KLiCdS2 (P3m1); TM; average electron effective mass: 0.24 m₀
HfVBr6 (P-31m); rVV10; average electron effective mass: 0.83 m₀
RbBiOTe (R3m); r2SCAN; average electron effective mass: 0.29 m₀
Sr2CdPbS4 (P2/m); rev-vdW-DF2; average electron effective mass: 0.26 m₀